Simulation summary

* InF3(01-12), ligand transfer F* + Ga(CH3)3 → CH3* + GaF(CH3)2, which hands CH3 to a top In atom (originally bonded to 6 F), 1.17 nm² cell: ωB97M-V//r²SCAN+rVV10 (remark: not checked against measurements) energy of the most stable bound configuration located relative to reactants at infinite separation -1.89 eV, reaction energy from the most stable bound state found to the separated products 2.17 eV
* 5-coordinate surface site on α-AlF3(01-12), ligand transfer F* + Al(CH3)3 → CH3* + AlF(CH3)2, which hands CH3 to a top Al atom (originally bonded to 5 F), 1.92 nm² cell: ωB97M-V//r²SCAN+rVV10 (remark: not checked against measurements) energy of the most stable bound configuration located relative to reactants at infinite separation -2.38 eV, reaction energy from the most stable bound state found to the separated products 3.04 eV
* fluorinated β-Ga2O3(010), with 11.6 F per nm², ligand transfer F* + SiCl(CH3)3 → Cl* + SiF(CH3)3, which hands Cl to a top Ga atom (originally bonded to 3 F and 2 O), 1.37 nm² cell: rev-vdW-DF2//r²SCAN+rVV10 (remark: not checked against measurements; the surface is metastable, as it has a lower form) energy of the most stable bound configuration located relative to reactants at infinite separation -1.67 eV, reaction energy from the most stable bound state found to the separated products 0.93 eV
* fluorinated alpha-Al2O3(0001), 10.2 F/nm², ligand transfer F* + GeCl4 → Cl* + GeFCl3, which hands Cl to a top Al atom (originally bonded to 2 O and 2 F), 1.37 nm² cell: rev-vdW-DF2//r²SCAN+rVV10 (remark: not checked against measurements; the starting site has a lower form) energy of the most stable bound configuration located relative to reactants at infinite separation -0.41 eV, reaction energy from the most stable bound state found to the separated products 0.73 eV